Simulation summary

Compound, Space group, System, Functional, Remark, E_f [eV]
Rb2CaCdF6, "Fm-3m, #225", "neutral missing Cd atom (V_Cd), 40-atom host supercell, chemical potentials taken from the elemental phases", GGA-PBEsol, -, 8.28
TiMo3Se8, "P-6m2, #187", "neutral interstitial Ti (Ti_i), 36-atom host supercell, chemical potentials taken from the elemental phases", r²SCAN+D3(BJ), "doubtful: the cells may differ in a second way, such as a distortion that only some of them made, so their differences needn't come from the stated change", -0.65
TaNb8, "I4/mmm, #139", "neutral interstitial N atom (N_i), 27-atom supercell, Ta-rich conditions", HSE, doubtful: it includes the strain energy of another functional's geometry, -3.06
B4PAs2Sb, "Pmm2, #25", "neutral As antisite on the Sb site (As_Sb), 32-atom host supercell, chemical potentials taken from the elemental phases", GGA-PBEsol, -, -1.10